Calculated properties

HSE06 run on diamond cubic Si in Fd-3m, Se on Si's site next to interstitial H, charge 0, spin 1/2, about C3v symmetry, nucleus: Si with 4 Si at 2.35 to 2.36 Å, 5.84 Å from the atom with the most spin, mean of 3 alike (remark: the cell is far too small for this state) finished: Voronoi spin population of the atom = 0.004 electrons, integrated s spin density inside the atomic PAW sphere = 0.002 electrons, N_p↑ − N_p↓ in the atom's PAW sphere = 0.001 electrons
r²SCAN+rVV10 run on Pca2_1 Hf0.5Zr0.5O2(111) ferroelectric capacitor with Pt(111) electrodes under short-circuit boundary conditions, 6 cation planes thick, ordered alloy, fcc Pt strained to fit the film, abrupt single-domain model, polarization counted from cubic fluorite, polarized from bottom to top, with one O vacancy just above cation plane 5 from the bottom (by its place in the cubic fluorite), on a site that is fourfold in the bulk, one per 45 Å², neutral cell (remark: not checked against measurements; an electrode reconstructed) finished: E_f(vacancy) (vs. O2 at 0 K, uncorrected) = 5.62 eV, Bader electron transfer ΔN (defect → bottom-electrode atoms) = 0.19, ΔN_e (Bader, defect to top electrode's own atoms) = 0.58
r2SCAN run on S at the coincidence interface of Ru(0001) with N-terminated wurtzite AlN(000-1), most stable site, one solute atom per 0.76 nm², matched at 4:3 surface cells, rotated by 30°, AlN strained by 0.5% and 0.5% (remark: an idealized interface, with no sites tried inside the AlN) finished: shortest S-Ru distance from the solute = 2.40 Å, shortest S-N distance from the solute = 3.08 Å, Q_Bader(S solute) = -0.50 e, atomic volume of the S solute (Voronoi) = 13.4 Å³
optB88-vdW on rev-vdW-DF2 geometries run on bare RuAl(110), ordered monolayer of the alkyne C20H38 (R-C≡CH → RCC* + ½ H2, R = octadecyl), 5.32 molecules per nm², 2 per cell (remark: not checked against measurements; r2SCAN+rVV10's magnetism here may be an artefact; noisy by about 0.05 eV) finished: substrate workfunction (WF) before SAM deposition = 4.91 eV
transition-state theory on r²SCAN+rVV10 run on individual N atom on an uncovered TiC(100) substrate (remark: this method missed its lab check on barriers) finished: jump rate per path along the easiest diffusion direction at 25 °C = 0.75 s⁻¹, jump rate per path along the easiest diffusion direction at 100 °C = 280 s⁻¹, jump rate per path along the easiest diffusion direction at 250 °C = 250000 s⁻¹, jump rate per path along the easiest diffusion direction at 400 °C = 1.1e+07 s⁻¹
HSE06 on r²SCAN geometries run on gallium zinc oxide (amorphous, 5 Ga per 1 Zn), Ga atom (bonded to 4 O; to 5 O without the defect; 3.69 Å from the defect) at an O vacancy with one H 3.9 Å away (charge +1; as H on metal; the missing O was bonded to 3 Ga; the metals nearest to the vacant site are Ga at 1.8 Å, Ga at 2.1 Å, Ga at 2.4 Å, Ga at 2.9 Å and Ga at 3.2 Å) (remark: such values missed their lab check; a learned potential made the glass) finished: C_Q(⁷¹Ga) = -21.6 MHz
optB88-vdW on rev-vdW-DF2 geometries run on clean GaN(10-10) surface, ordered monolayer of the amine C10H6F17N (R-NH2 → RNH2*, R = 1H,1H,2H,2H-perfluorodecyl), molecular coverage 2.43 nm⁻², 2 per periodic cell (remark: this kind of calculation missed its lab check; such changes were mostly too negative; protons moved, so the layer isn't quite the equation's product) finished: surface-dipole contribution to the work function change on coating (vacuum-level step, no band bending) = 0.11 eV
r2SCAN run on substitutional La on the Ti site in the TiN(001)/m-HfO2(010)/TiN(001) MIM stack, O-rich by 7.5 per nm², interface 1, electrode-side interfacial plane, coordination 5 N + 1 O, 9.4×10^13 cm^-2 (remark: one site in one model) finished: shortest bond length of the La atom, to O = 2.260 Å, q_B(La), the net Bader charge = 1.98 e
r2SCAN run on AuAl2 in Fm-3m, Ti migration by the vacancy mechanism, on Al's site, paired with a vacancy of Al (remark: not checked against measurements) finished: solute–vacancy binding energy (positive = attractive) = 0.02 eV
r²SCAN on r²SCAN+rVV10 geometries run on monoclinic ZrO2(-111) hydroxylated to 4.5 bridged OH groups/nm², S atom (bonded to H and C, and to Zr of the surface; donating an H bond to O) of intact adsorbed MeSH, adsorbate coverage of 0.75 per nm² (remark: at best metastable, as a reacted form is lower) finished: S Bader charge (ground state) = -0.07 e, S Bader charge (core-hole state, incl. hole charge) = -0.08 e, gain in QTAIM electron population of the adsorbate due to the core hole (exaggerates the charge transfer) = 0.18
r²SCAN+rVV10 run on one Nb atom on suspended single-layer 1T-TiS2 with a closest-spaced pair of V_S, one per face, where the atom settles on the sheet finished: net Bader charge of Nb = 1.02 e, r_min(Nb–S) = 2.35 Å, r_min(Nb–Ti) = 2.63 Å
r²SCAN ΔSCF run on 4H-silicon carbide, interstitial Ni atom, 4H polytype, charge 0, atom: C with 4 Si at 1.82 to 1.97 Å and 1 Ni at 1.98 Å, 2.0 Å from the defect (remark: such values missed their lab check) finished: ΔE_B(C 1s) relative to the same site in the perfect lattice = 0.26 eV, C 1s core-level binding energy shift relative to the average over C sites in the perfect crystal = 0.28 eV, C 1s BE shift due to initial-state effects, relative to the same lattice site in the pristine bulk = 0.44 eV, final-state term of the C 1s CLS (referenced to the equivalent site in the defect-free bulk) = -0.18 eV
TASK on r²SCAN geometries run on InSb (F-43m) with Cd on 6.25% of the In sites (9.0×10²⁰ cm⁻³), periodic array of neutral dopants, at the undoped r2SCAN+rVV10 lattice, no spin-orbit coupling (remark: not checked against measurements) finished: impurity potential seen by holes 0.27 eV from E_V at a crystal momentum transfer of 0.68 Å⁻¹ (rms matrix element × V_cell) = 79 eV Å³
r2SCAN run on HfZrO4 in Pc, La on Hf's site next to a vacancy of O, polar orthorhombic phase, Hf and Zr in alternate (001) planes, charge +1, on the O site with 2 Hf at 2.04 to 2.13 Å and 1 Zr at 2.17 Å (remark: such values missed their lab check) finished: O 1s initial-state CLS (binding-energy scale, perfect-crystal reference) of one atom at a distance of 3.7 Å from the defect centre = 0.20 eV, initial-state O 1s BE shift vs. pristine bulk (one atom at 4.8 Å from the defect center, lower-valued of 2 distinct environments there) = 0.34 eV, initial-state O 1s core-level binding energy shift relative to the pristine crystal, averaged over 2 atoms at 4.8 Å from the defect center (higher value of 2 inequivalent site types at that distance) = 0.42 eV
ωB97X-D3(BJ) run on gaseous AsMe2(OtBu)⁺, doublet, cation of: (tert-butoxy)dimethylarsine finished: charge on the As atom from Hirshfeld population analysis (HPA) = 0.57 e, least positive Hirshfeld charge on one methyl ligand = 0.14 e, q_max (Hirshfeld, single CH3 ligand) = 0.15 e, Hirshfeld partial charge of the tert-butoxo ligand = 0.13 e, Hirshfeld spin density on As = 0.58, minimum Hirshfeld spin population on a single methyl ligand = 0.09
HSE06 run on cubic calcium fluoride, native F interstitial adjacent to a Na dopant on a Ca site, most stable configuration of each charge state (remark: not checked against measurements) finished: lowest eigenvalue of the elastic dipole tensor in charge state 0 (positive for lattice expansion) = 6.2 eV, intermediate eigenvalue of the elastic dipole tensor in charge state 0 (positive for lattice expansion) = 6.9 eV, largest principal value of the elastic dipole tensor in charge state 0 (positive for lattice expansion) = 7.7 eV
r2SCAN run on indium gallium oxide (amorphous, 1 In per 5 Ga), Ga atom (bonded to 4 O; 3.19 Å from the defect) at an O vacancy holding two H (charge 0; as two H on metals; the missing O was bonded to 3 Ga; nearest metals Ga at 1.9 Å, Ga at 2.0 Å, Ga at 2.1 Å, Ga at 3.7 Å and Ga at 3.9 Å) (remark: not checked against measurements; a learned potential made the glass; with the core hole its sign may differ) finished: initial-state Ga 1s core-level shift (CLS) from the mean Ga binding energy in the defect-free film = 0.23 eV, initial-state Ga 1s core-level shift (CLS) from the same atom's binding energy in the pristine structure = 0.05 eV
r²SCAN+rVV10 run on bare α-Al2O3(1-102) slab, etch step PF3(g) → F (on 1 Al) + PF2 (on 2 Al and 1 O) (PF3 breaking its P-F bond), supercell cross-section 1.22 nm² (remark: the saddle covers only a later part of the step; charges from the smooth valence density) finished: Bader charge of the reacting Al atom at the transition state = 2.52 e, Bader charge of the reacting O atom at the transition state = -1.61 e, Bader charge of the reacting P atom at the transition state = 2.29 e, Bader charge of the reacting F atom at the transition state = -0.82 e
CCSD(T)//ωB97X-D3(BJ) run on gas-phase dissociative ionization e⁻ + LaCl3(NHMe2) → LaCl2(NHMe2) + Cl⁺ + 2 e⁻ (remark: not checked against measurements) finished: 0 K thermochemical threshold energy = 18.53 eV
LAK on r²SCAN geometries run on a-InGaZnO (In:Ga:Zn = 1:2:1), Zn atom (neighbours O at 1.94, 1.97, 2.01 and 2.05 Å; nearest metal In at 2.96 Å; 4.78 Å from the defect) at an O vacancy with two H 2.4 and 2.7 Å away (charge +1; as H2; the missing O was bonded to 1 In, 1 Ga and 1 Zn; the metals nearest to the vacant site are Ga at 2.0 Å, Zn at 2.0 Å, In at 2.9 Å, Ga at 3.1 Å and Ga at 3.2 Å) (remark: not checked against measurements; a learned potential made the glass; the isotropic part lacks core polarization; this form is never the stable one in HSE06) finished: a_iso(⁶⁷Zn) = 12.0 MHz, principal ⁶⁷Zn HFCC (smallest in magnitude) = 11.2 MHz, principal ⁶⁷Zn hyperfine coupling constant of intermediate magnitude = 11.5 MHz, principal value of A(⁶⁷Zn) with the largest magnitude = 13.2 MHz
PBEsol on r²SCAN geometries run on RhSi (rhodium silicide) in Pnma, Mg dopant on a Rh site (remark: not checked against measurements) finished: defect formation energy of dissolved Mg, chemical potentials fixed by bulk Mg and bulk Rh = 2.11 eV
PBEsol on r²SCAN geometries run on an extra Au atom in amorphous Hf41Si11N48, relaxed from the largest voids, mean over sites (remark: not checked against measurements; a learned potential made the glass) finished: E_sol (ref. bulk Au) = -0.09 eV
r2SCAN run on a-InGaZnO (In:Ga:Zn = 3:1:1), O atom (bonded to 1 In and 2 Ga; 2.57 Å from the defect) at interstitial H (charge -1; as a hydroxyl; nearest metals Ga at 2.5 Å, In at 2.6 Å, In at 2.7 Å, Zn at 2.8 Å and In at 2.8 Å) (remark: such values missed their lab check; a learned potential made the glass; it may ionize in a larger cell; metals trap two of the electrons, and in HSE06 such forms are almost never as stable as charge +1) finished: ¹⁷O quadrupolar coupling constant C_Q = 4.63 MHz, asymmetry η_Q of the quadrupole coupling tensor = 0.18
RPBE run on 2H-tungsten diselenide, interstitial H atom adjacent to an O dopant on a Se site, 2H polytype, at the measured lattice, charge 0, C3v symmetry, local vibrational mode: the highest of 4, mainly a stretch of O-H finished: harmonic wavenumber for a supercell of 72 lattice sites with single-k-point sampling = 3132 cm⁻¹
PBE0-D3(BJ) on r²SCAN+rVV10 geometries run on InGaZnO4 glass, reaction Zn-O + H2S → Zn-SH + H-O of one molecule with one Zn-O bond, Zn–O scission at a site chosen as representative, 2.01 Å bond, target Zn bound to 4 O, leaving-group O shared by 2 Zn and 2 In at 107°, 118° and 127° to the cleaved bond (remark: a learned potential made the glass) finished: computed E_LUMO − E_HOMO at Γ for the starting cell without the molecule = 3.42 eV
HSE06 on r²SCAN geometries run on amorphous In-Ga-Zn oxide (In:Ga:Zn = 1:3:2), Zn atom (bonded to 5 O at 1.95 to 2.33 Å), defect-free, quenched sample 6 (remark: such values missed their lab check; a learned potential made the glass) finished: ⁶⁷Zn NMR quadrupolar coupling parameter C_Q = 21.2 MHz
optB88-vdW//rev-vdW-DF2 run on cyclo[CH(CH3)CH2CH2CH2CH2]* on Ir(100) (remark: the same calculation in rev-vdW-DF2 missed its lab check) finished: binding energy to the surface (negative if bound) = -0.92 eV, formation energy with CH4(g) and H2(g) as reference states = 3.11 eV
RPBE//r²SCAN+rVV10 run on rearranged form of amorphous Si3N4 with NH2 and NH, after adsorbing 5.2 HF per nm², reaction HF(g) → HF(surface, split or whole), 1.16 nm² cell (remark: not checked against measurements; a rebuilt layer, which a real surface needn't reach; its edge-sharing tetrahedra may be unusually reactive; one patch of a glass that a learned potential made; the starting surface has a lower form) finished: ΔE_r averaged over the coverage interval starting at 3.4 nm⁻² and ending at this coverage = -1.26 eV
r²SCAN ΔSCF on r²SCAN+rVV10 geometries run on hydroxylated m-HfO2(-111) slab with 2.3 singly coordinated and 2.3 bridge-bonded OH groups per nm² of surface, O atom (in MoO2; bonded to Mo, and to Hf of the surface) of the adsorbed product of the step O-H* + O-MoO2Cl* → (O)2MoO2* + HCl (earlier: MoO2Cl2 binds at O-H and loses Cl as HCl), adsorbate coverage of 0.76 per nm² (remark: not checked against measurements; the product may have lower forms) finished: O 1s binding energy shift relative to O bonded to Mo in gas-phase MoO2Cl2 = -3.12 eV, ΔBE_initial(O 1s) vs. O bonded to Mo in MoO2Cl2(g) = -1.88 eV, O 1s BE shift due to final-state effects, referenced to O bound to Mo in MoO2Cl2 vapor = -1.24 eV
PBEsol on HSE06 geometries run on ZrSiO4 (zirconium orthosilicate) in I4_1/amd, interstitial H atom adjacent to an O monovacancy, charge 0, spin 1/2, about Cs symmetry, nucleus: Si with 4 O at 1.63 Å, 3.62 Å from the atom with the most spin (remark: this charge is never the stable one; the isotropic part lacks core polarization) finished: ²⁹Si isotropic hyperfine coupling constant = -39.6 MHz, ²⁹Si anisotropic HFCC A_aniso (A∥ = A_iso + 2A_aniso) = -0.64 MHz
r2SCAN run on TiRu in Pm-3m, Zr impurity, rich limits from the elemental reference phases or the onset of spontaneous vacancy formation, neglecting secondary compound phases (remark: this method missed its lab check; may not be converged with the cell's size; this route is in doubt) finished: equilibrium activation energy Q for diffusion via Ru vacancies in the Ru-rich limit, measured from its lowest-energy site = 10.90 eV, Q (V_Ru mechanism, equilibrium, Ti-rich, from the most stable site) = 5.81 eV
r2SCAN run on W_Ga defect near the interface between amorphous Al2O3 and the amorphous InGa3Zn2O8 beneath it, 0.6 Å deep in a-InGa3Zn2O8, measured from interface 1 (remark: one site in one model; one charge is only metastable; includes a wider rearrangement of the stack; an unsure charge correction) finished: thermodynamic charge-state transition energy (+3/+2) measured from the valence band top of amorphous InGa3Zn2O8 = 4.24 eV, thermodynamic charge-state transition energy (+3/+1) measured from the valence band top of amorphous InGa3Zn2O8 = 3.20 eV